HSE06 ΔSCF on r²SCAN+rVV10 geometries gives a Cl atom (in Cl2OV; bonded to V) of the adsorbed product of the step O-H* + VOCl3 → O-VOCl2* + HCl on HfO2(-111) (monoclinic, hydroxylated, 2.3 terminal OH nm⁻² + 2.3 bridging OH nm⁻²) (at a coverage of 0.76/nm²) (remark: not checked against measurements; the product may have lower forms) a Cl 2p3/2 core-level shift (CLS) from the line of Cl bound to V in gas-phase VOCl3 of -2.70 eV.

PBEsol ΔSCF on r²SCAN+rVV10 geometries gives a surface Ga atom (bonded to 3 N, and to Cl of the adsorbate; 0.2 Å below the adsorbate-free surface's top heavy atom) beside intact adsorbed Cl2 on bare (10-10) face of GaN (at a coverage of 1.01/nm²) (remark: its lab check passed, but had no case like this; its calibration, in a metal, may not carry over; at best metastable, as a reacted form is lower) an EB(Ga 2p3/2) (adsorbate-free surface E_vac = 0, calibrated to one experimental line) of 1122.10 eV.

rev-vdW-DF2 gives the reaction Pt(CH3)3(Cp)* → Pt(CH3)3* + (Cp)* on Si-terminated PtSi(011) (axes b < a < c) precovered with 3.8 CH3 per nm² (slab area 1.58 × 10⁻¹⁴ cm² per cell) (remark: the barrier may be too high, as the path starts above the reactants' lowest state; the saddle has no imaginary mode on a rigid slab; further bonds break past the saddle) a transition-state Pt–C bond length for the bond being broken of 2.50 angstrom, a Bader charge on the adsorbate in the transition state (net) of -0.49 e and a ZPE difference between transition state and initial state of -0.04 eV.

r2SCAN predicts that a complex of C substituting for Si and F substituting for O in α-quartz SiO2 (P3221) (spin magnetic moments of 1 and 0 μB in charge states 0 and -1, respectively, metastable in charge state -1) (remark: it has rearranged away from the named sites; this method missed its lab check) has an acceptor ionization energy (0/−) of 5.57 eV and an Ec − ε(0/−) of 1.04 eV.

PBEsol predicts that molybdenum atoms randomly occupying silicon lattice sites in MoSi2 (I4/mmm) (18% Si-site defects, equivalent to 12.2 in every 100 lattice sites, spins initialized ferromagnetically) (remark: a cell changed shape, which a film might not allow; relaxed without spin) has an atomic RMSD from ideal lattice sites of 0.18 angstrom and a peak principal strain w.r.t. the perfect crystal of equal volume, any cell, error up to 2 percentage points of 3.3 %.

HSE06 on r²SCAN geometries gives a Ga atom (bonded to 4 O; 3.84 Å from the defect) at an O vacancy holding one H (charge -1; as H on metal; the missing O was bonded to 1 In and 2 Ga; nearest metals Ga at 1.7 Å, Ga at 1.9 Å, In at 1.9 Å, In at 3.2 Å and In at 3.3 Å) in amorphous In-Ga oxide (In:Ga = 2:1) (remark: such values missed their lab check; a learned potential made the glass; it may ionize in a larger cell; metals trap two of the electrons, and in HSE06 such forms are almost never as stable as charge +1) a ⁷¹Ga QCC (C_Q) of 31.7 MHz.

one-shot HSE06 on r²SCAN+rVV10 orbitals and geometries gives a free-standing (100) film of 7 cation layers cut from rock salt (Fm-3m) MgO (3×3 cell, bare, doped with 1 Sr for Mg per 79 Å² cell, dopants in the second cation layer) (remark: not checked against measurements; the k-mesh can miss a band edge) an ionisation energy at the face closer to the dopants of 6.29 eV, an ionization potential on the side away from the dopants of 6.25 eV, an electron affinity of the surface near the dopants of 1.21 eV, a χ (surface far from the dopants) of 1.17 eV and a theoretical Eg (counting any surface states) of 5.08 eV.

ωB97M-V//ωB97X-D3(BJ) gives the gas-phase dissociation Ga(OH)(Me-amd)2⁺ → Ga(OH)(Me-amd)⁺ + Me-amd (Me-amd: N,N'-dimethylacetamidinato) (remark: not checked against measurements) a dissociation energy at 0 K of 2.42 eV.

PBEsol (partly with r²SCAN force constants) + T-matrix gives interstitial Cl in cubic BN (defect charge of +1) (remark: not checked against measurements; the defect's scattering is probably a little low; a charged defect's resonance can depend on the cell's size; from a small supercell, whose images affect the defect strongly; rough, as an atom is too loosely held to be harmonic; rough, as its distortion may be an artifact of one k-point) a frequency of the lowest phonon-scattering resonance, sharp or broad, determined from scattering phase shifts of 1.9 THz.

r²SCAN + T-matrix and Boltzmann transport predicts that interstitial N in 4H-SiC (P63mc) (4H polytype, charge -1, no free-carrier scattering, 1e20 defects/cm³, averaged over directions) (remark: this method missed its lab check on dopants that give free carriers; the defect's scattering is probably a little low) has a phonon thermal conductivity at room temperature including only the defect's force-constant perturbation and not its mass of 203 W/m-K.

r2SCAN predicts that Mn-for-Al substitution at the Al3Sc(111)‖3C-SiC(111) (Si-terminated) coincidence interface (solute at an Al site, 1.3 Å from the interface plane, 1.16 nm² of interface per solute atom, matching 4:13 surface unit cells, rotated 13.9°, SiC at 4.1% and 4.1% strain) (remark: not checked against measurements; an idealized interface, with no sites tried inside the SiC) has a segregation energy from substitutional solution in the Al3Sc bulk (negative when the solute is bound) of 0.03 eV.

HSE06 on r²SCAN geometries gives a Zn atom (bonded to 4 O; 2.43 Å from the defect) at an O vacancy holding two H (charge +2; as one H on metal and a hydroxyl; the missing O was bonded to 1 In and 3 Zn; nearest metals In at 1.9 Å, Zn at 2.2 Å, Zn at 2.2 Å, Zn at 2.3 Å and In at 3.3 Å) in amorphous In-Zn oxide (In:Zn = 1:3) (remark: such values missed their lab check; a learned potential made the glass) a ⁶⁷Zn NQCC (C_Q) of -19.2 MHz.

r²SCAN+rVV10 predicts that zinc and tin co-doped AlN, hexagonal BN-like polymorph with planarity enforced, 25% and 25% of cation sites respectively (zero external stress, random alloy modelled by one Al24Zn12Sn12N48 SQS) has an effective coordination number of nitrogen of 4.0 and a mean bond length around N of 2.000 angstrom.

CCSD(T)//ωB97X-D3(BJ) predicts that the gas-phase dissociative ionization e⁻ + Si(NMe2)(OEt) → Si(OEt) + NMe2⁺ (rearranged) + 2 e⁻ (remark: not checked against measurements) has a 0 K thermochemical threshold energy of 9.75 eV.

LC-ωPBE-D3(BJ)/SMD//B3LYP-D4 gives the conversion of S(O)2(OH)(OOH) and SiF2(OH)(CH2SiH3) to H2SO4 and SiF2(OH)(OCH2SiH3) in an aqueous medium (purely implicit solvation in pure water, undissociated molecules at 1 M) (remark: checked against only a few measurements) a ΔG of reaction (25 °C) of -318.4 kJ mol⁻¹.

B3LYP-D4/C-PCM predicts that the aqueous cleavage of the Si-O bond of Si(OH)3-OB(OH)3⁻ (a cluster model of borosilicate glass) by HF with HCl (3 extra explicit H2O, [preassociated etchant] = 1 M, associative mechanism) (remark: this method missed its lab check) has a Gibbs free energy increase at 25 °C between the two points that define the ωB97M-V barrier of 59.4 kJ mol⁻¹.